Compound; Symmetry; System; Method; Remark; Result
P on Si's site with added H near the interface of nitrided SiO2 on the polar faces of 4H-SiC; -; d = 3.3 Å into 4H-SiC, interface 1, 4H-SiC (0001) (Si face)/nitrided SiO2; DFT-HSE06; "one site in one model; this method missed its lab check"; isotropic P-31 hyperfine coupling of the atom with the largest spin density, charge state +1 807.6 MHz
GaSb; F-43m; recoiling Sb atom, bonded to 4 Ga, 144-atom cell at 0 K, kicked along [-0.08 -1 -0.75], 33° from pointing at a bonded neighbour, on a line that passes 0.7 Å from the Sb atom 4.3 Å ahead; r2SCAN molecular dynamics; -; highest kinetic energy reached by any atom except the primary knock-on atom after a recoil of 17.2 eV 4.6 eV
bare zinc-blende ZnS(110); -; Hf atom (bonded to 4 Cl, and to 2 S and Zn of the surface) of intact adsorbed HfCl4, adsorbate coverage of 0.82 per nm²; r2SCAN ΔSCF on r2SCAN+rVV10 geometries; "not checked against measurements; less sure, as electrons probably drifted into a level that the hole pulls down; less sure for a transition metal in a compound"; "XPS chemical shift of Hf 4f7/2 vs. Hf bonded to 4 Cl in HfCl4(g) -1.47 eV; final-state component ΔE_final of the Hf 4f7/2 shift from Hf bonded to 4 Cl in HfCl4 gas -1.54 eV"
gaseous FeCl; -; name: iron monochloride; binary-encounter-Bethe (BEB) theory on G0W0 levels//ωB97X-D3(BJ); "not checked against measurements; a ground state's spin is unsure"; "total EI cross section (10 eV) 0.300 Å²; total EI cross section (12 eV) 0.739 Å²; total EI cross section (15 eV) 1.92 Å²; total EI cross section (20 eV) 3.66 Å²; total EI cross section (30 eV) 5.75 Å²; total EI cross section (50 eV) 7.26 Å²"
aluminum nitride; -; complex formed by an aluminum-site vacancy and yttrium on the aluminum site, charge 0, spin 3/2, about Cs symmetry, nucleus: Al with 4 N at 1.87 to 1.88 Å, 1.88 Å from the atom with the most spin, mean of 2 alike; DD-PBE0 on HSE06 geometries; the sign means little, as η is near 1; ²⁷Al quadrupolar coupling constant 2.76 MHz
4-cation-layer brookite TiO2(111) slab in vacuum; -; indexed in a 9.2 × 5.4 × 5.1 Å basis, double-sided HF adsorption, 4 per side per 74 Å² cell; r2SCAN+rVV10; not checked against measurements; "average bond length of 3-fold coordinated surface O 1.95 Å; mean net Bader charge of surface O coordinated to 3 metal atoms -1.17 e; avg. M–OH bond length (surface OH, bound to 2 cations) 1.99 Å; average Bader charge of surface OH bonded to 2 cations -0.58 e; avg. M–H2O bond length (surface H2O, bound to 1 cation) 2.10 Å; average net charge from Bader analysis of surface H2O coordinated to 1 metal center 0.06 e"
O interstitial near the amorphous SiO2/amorphous InGaZnO4 interface; -; site in a-InGaZnO4 at 3.7 Å from interface no. 1, bound to 1 O in the +2 state and to 2 Ga plus 1 In in the -2 state; DFT-HSE06; "one site in one model; its depth differs with its charge; this method missed its lab check"; one third of the trace of the 17O hyperfine tensor A, atom with the most spin, charge state -1 -55.6 MHz
gallium nitride; -; complex formed by manganese on the gallium site and fluorine on the nitrogen site, charge +1, spin 5/2, about Cs symmetry, nucleus: Ga with 4 N at 1.91 to 1.97 Å, 3.2 Å from the atom with the most spin, mean of 2 alike; DD-PBE0 on HSE06 geometries; the isotropic part lacks core polarization; "Fermi contact term for ⁶⁹Ga 11.3 MHz; ⁶⁹Ga anisotropic hyperfine parameter b (A∥ = a + 2b) 0.77 MHz"
amorphous In-Ga-Zn oxide (In:Ga:Zn = 1:4:1); -; "O atom (neighbours Ga at 1.99 Å (which has 4 O), Zn at 2.09 Å (4 O), In at 2.17 Å (5 O), Ga at 2.24 Å (6 O), In at 2.58 Å (5 O); 2.97 Å from the defect) at an O vacancy holding one H (charge 0; as H on metal; the missing O was bonded to 1 In, 1 Ga and 1 Zn; nearest metals In at 1.9 Å, Ga at 1.9 Å, Zn at 2.3 Å, Ga at 3.5 Å and Ga at 3.7 Å)"; HSE06 on r2SCAN geometries; "a learned potential made the glass; it may ionize in a larger cell; this form is never the stable one in HSE06"; "atomic s spin population ρ_s in the PAW sphere 0.016 electrons; p component of the local spin magnetization in the PAW sphere 0.051 electrons"
migration of Si atoms through the bulk rhodium lattice; -; -; DFT-r2SCAN; this method missed its lab check; total activation energy for diffusion 2.85 eV
cubic RuTi; Pm-3m, No. 221; tantalum on the ruthenium site, chemical-potential range limited by precipitation of the pure elements or by vacancies forming spontaneously, without other compounds as competing phases; RPBE on r2SCAN geometries; not checked against measurements; "solution energy of Ta under Ru-rich conditions, relative to bulk Ta 1.85 eV; solution energy of Ta under Ti-rich conditions, relative to bulk Ta 0.37 eV"
C; Fd-3m; Al on C's site next to Sn on C's site, in its lowest form at each charge; DFT-r2SCAN; the pair may not be bound; "minimum eigenvalue of the elastic dipole tensor P(q = -1), electron chemical potential at the VBM (positive for a defect that expands the host) 53.1 eV; middle eigenvalue of the elastic dipole tensor, charge state -1, E_F at the valence band maximum (positive for lattice expansion) 73.6 eV; highest principal component of the elastic dipole tensor, P_max (charge state -1, Fermi level at the valence band maximum, positive for expansion of the host) 86.0 eV"
decomposition of *CH2CH to *CH2 and *CH over ScSi(010) terminated by both Sc and Si (lattice constants c < a < b); -; -; harmonic transition-state theory on RPBE//rev-vdW-DF2; -; "log10(k_f/s⁻¹) at 200 °C -6.9; log10(k_f/s⁻¹) at 300 °C -3.5; log10(k_f/s⁻¹) at 400 °C -1.0; 300 °C reverse rate constant per site at unit coverages, log10(k/s⁻¹) 1.8"
H-precovered (17.6 atoms/nm²), Si-terminated C54-TiSi2(111) with adsorbed TiI4; -; 1.36 nm² of surface per periodic cell; rev-vdW-DF2; "this method missed its lab check on clean surfaces; the surface itself rearranges; it may split as it lands; an adsorbed state may be short-lived; the layer has a lower arrangement that the search missed; the search may have missed a lower arrangement of the layer; may include a further rebuilding of the surface; it binds differently on the clean surface"; adsorption energy relative to that on the clean surface (positive = destabilized) 0.89 eV
pristine (2×2) adatom–rest-atom Si(111) slab after HCl adsorption at 7.8 per nm²; -; removal of one surface atom as SiCl2(g), simulation cell with a 1.53 nm² cross-section parallel to the surface; RPBE//r2SCAN+rVV10; "not checked against measurements; a rebuilt layer, which a real surface needn't reach; an upper bound"; energy of removal at the most favourable site found, using surface ligands where any are needed 0.40 eV
second Si–N cleavage intermediate of Si(NH2)2(OH)-NHSiH3 (SiN_x cluster model) in water with HF2⁻ as the attacking species; -; "no further explicit waters, etchant at 1 mol/L, associative path; at this point: adduct"; ωB97M-V/SMD//B3LYP-D4; -; "Wiberg index of the scissile Si–N bond to the leaving group 0.33; IAO net charge q(Si) of the central atom 1.80 e; IAO-derived partial atomic charge on the N being displaced -0.97 e; Si-F Wiberg bond order (new bond) 0.49"
cubic Y2O3; Ia-3; Si on Y's site, charge +2, spin 1/2, on the Y site with 6 O at a mean 2.28 Å, about C1 symmetry, nucleus: Y with 6 O at 2.21 to 2.48 Å, 2.23 Å from the atom with the most spin; DD-PBE0 on HSE06 geometries; -; net spin within the atom's Voronoi cell -0.013 electrons
zirconium substituting for molybdenum next to one hydrogen adatom in free-standing monolayer 2H-MoSe2; -; -; rev-vdW-DF2; "the same atoms are lower as another defect; such values missed their lab check"; "(0/-) defect level above the top of the valence band 0.49 eV; (0/-) defect level below the bottom of the conduction band 1.01 eV; (0/-1) charge transition level relative to the vacuum level -5.05 eV"
Ru(10-10) at a terrace loading of 6.5 Cl/nm²; -; etch step *RuO2Cl + *Cl → RuO2Cl2(g) (the Ru is an adatom, and takes Cl from the terrace), simulation cell with a 0.92 nm² cross-section parallel to the surface; r2SCAN+rVV10; "not checked against measurements; a higher saddle may lie on the way; r2SCAN+rVV10's magnetism here may be an artefact; the product is barely a minimum; the saddle may be that of another motion"; reverse activation barrier relative to the adsorbed products 0.01 eV
amorphous InGaZnO4 of low density (4.75 g/cm³); -; "O atom (bonded to 1 In, 1 Ga and 2 Zn; 2.54 Å from the defect) at an O vacancy (charge +2; the missing O was bonded to 1 In, 1 Ga and 2 Zn; nearest metals Zn at 1.9 Å, Ga at 2.2 Å, In at 2.6 Å, Zn at 2.7 Å and Zn at 3.0 Å)"; DFT-r2SCAN; "not checked against measurements; a learned potential made the glass; includes a lasting rearrangement of the glass; without the cell's charged background, about 0.2 eV higher per unit of positive charge; with the core hole its sign may differ"; "initial-state O 1s core-level binding energy shift relative to the O average in the defect-free film 0.07 eV; initial-state contribution to the O 1s binding energy shift, referenced to the same atom with no defect present 0.01 eV"
Si vacancy near the interface of nitrided SiO2 on Si(110); -; 2.7 Å deep on the Si side of interface 1, 4 Si bonds at the site; DFT-r2SCAN; "one site in one model; shallow levels aren't counted; a nearby site is lower; a lower state of another sort isn't counted; the defect moves or rebonds away from this site; includes a wider rearrangement of the stack; its rebonding leaves an atom further out short of a bond"; "stable defect charge at E_F − E_V = 0, with E_V that of Si 1 e; stable charge state with the Fermi level at the conduction band minimum of Si 0.00 e"
hydroxylated α-cristobalite SiO2(101) (single silanols, 4.9 OH/nm²); -; "band of the Si-O stretch of OH bonded to Si (mixed with the bend of OH bonded to Si; motion of the slab's own bonds; the 2nd highest in wavenumber of 3 such; 3 modes per cell) at the reacting site after the step O-H* + SiPh(OMe)3 → O-SiPh(OMe)2* + MeOH, cell covering 1.6 square nanometres"; DFT-PBEsol; "another conformer than in r2SCAN+rVV10; the product may have lower forms"; ⟨d⟩ of the stretching bonds 1.632 Å
hydroxylated (-111) face of monoclinic-phase HfO2 with singly coordinated OH at 2.3 nm⁻² and bridging OH at 2.3 nm⁻²; -; band of the bend of OH bonded to Hf (one mode per cell) at the reacting site after the step O-H* + RuCp2 → O-Ru(C5H5)* + CpH, cell covering 1.3 square nanometres; r2SCAN+rVV10; "such values missed their lab check in r2SCAN+rVV10; the product may have lower forms"; harmonic wavenumber 723 cm^-1
cubic cobalt monosilicide; P213, No. 198; freestanding nanowire (growth direction [110], diameter 1.35 nm), wire stoichiometry Co42Si42, 84 atoms in the 1D unit cell, temperature 300 K, axial current flow; PBEsol on rescaled r2SCAN geometries; not checked against measurements; "Sharvin conductance at a Fermi-level offset of -0.2 eV 2.04 G₀; Sharvin conductance at a Fermi-level offset of -0.1 eV 2.28 G₀; Sharvin conductance at a Fermi-level offset of +0.1 eV 2.12 G₀; Sharvin conductance at a Fermi-level offset of +0.2 eV 2.54 G₀"
gaseous Ta(NH2); -; name: amidotantalum; G0W0@ωB97X-D3(BJ)//ωB97X-D3(BJ); not checked against measurements; "IE of occupied level 7, numbered from the top with degenerate levels merged 16.6 eV; IE of occupied level 8, numbered from the top with degenerate levels merged 26.1 eV"
isolated Mn adatom at the A-type step (square microfacet) of Ag(111); -; -; transition-state theory on RPBE with r2SCAN+rVV10's prefactor; "the same calculation in r2SCAN+rVV10 missed its lab check on barriers; the adatom is metastable, as it's lower once it enters or rearranges the surface; the prefactor is assumed, and may be tenfold off; only a scale, as the barrier is under 3 kT"; "exchange rate per path for step descent at 250 °C 1.2e+11 s⁻¹; exchange rate per path for step descent at 400 °C 2.2e+11 s⁻¹"
gaseous SiMe3(vinyl); -; name: vinyltrimethylsilane; binary-encounter-Bethe (BEB) theory on G0W0 levels//ωB97X-D3(BJ); not checked against measurements; "total EI cross section (10 eV) 0.00563 Å²; total EI cross section (12 eV) 0.636 Å²; total EI cross section (15 eV) 2.50 Å²; total EI cross section (20 eV) 6.93 Å²; total EI cross section (30 eV) 13.1 Å²; total EI cross section (50 eV) 17.7 Å²"
amorphous Ga-Zn-O with Ga:Zn = 1:2; -; "O atom (bonded to 1 Ga and 3 Zn; 2.99 Å from the defect) at interstitial H (charge +1; as a hydroxyl; nearest metals Ga at 2.4 Å, Zn at 2.5 Å, Zn at 2.6 Å, Zn at 2.8 Å and Ga at 2.9 Å)"; LAK on r2SCAN geometries; "such values missed their lab check; a learned potential made the glass; includes a lasting rearrangement of the glass"; ¹⁷O quadrupolar coupling constant C_Q -2.09 MHz
Si-C cleavage by F⁻(aq) in SiF3-CH2Si(OH)3 (cluster model for SiC or SiCO); -; 3 additional explicit H₂O, etchant at 1 mol L⁻¹, associative reaction path; ωB97M-V/C-PCM//B3LYP-D4; this method missed its lab check; "reactant-complex free energy at 25 °C, referenced to the free reactants 10.2 kJ/mol; ΔG_TS1 referenced to the separate reactants (Si–O bond making and H transfer, T = 25 °C) 33.4 kJ/mol; ΔG for forming the first intermediate, an adduct, from the separate reactants at 25 °C 1.3 kJ/mol; free energy of the second transition state (Si-F bond formation with 3 hydrogen transfers) with respect to the isolated reactants at 25 °C 54.2 kJ/mol; free energy of intermediate 2 (an adduct) with respect to the isolated reactants at 25 °C -0.5 kJ/mol; TS3 Gibbs energy relative to the separated reactants at 25 °C (Si-C breaks, H transfers) 97.3 kJ/mol"
3C-silicon carbide; F-43m, No. 216; chromium on the silicon site, 3C polytype, charge +1, spin 1/2, about D2d symmetry, nucleus: C with 1 Cr at 1.90 Å and 3 Si at 1.90 to 1.92 Å, 1.9 Å from the atom with the most spin, mean of 4 alike; DD-PBE0 on HSE06 geometries; -; "isotropic ¹³C hyperfine coupling constant -23.9 MHz; b(¹³C) (where A∥ = a + 2b) 2.24 MHz; net spin within the atom's Voronoi cell -0.042 electrons"
β-gallium oxide; C2/m, No. 12; potassium on the gallium site, charge -1, spin 1/2, on the Ga site with 6 O at a mean 2.00 Å, about C1 symmetry, nucleus: Ga with 6 O at 1.95 to 2.08 Å, 2.08 Å from the atom with the most spin; DFT-HSE06; "this charge is never the stable one; the isotropic part lacks core polarization"; "Fermi contact term for ⁶⁹Ga -33.1 MHz; ⁶⁹Ga anisotropic hyperfine parameter b (A∥ = a + 2b) -0.38 MHz"
the reaction Ni(PF3)4(g) + 2 SiH2Cl2(g) → NiSi2(s) + 4 PF3(g) + 4 HCl(g); -; -; RPBE//rev-vdW-DF2; this method missed its lab check, putting depositions too far uphill; reaction free energy ΔG(T = 200 °C, p_i = 1 bar for each gas) -0.38 eV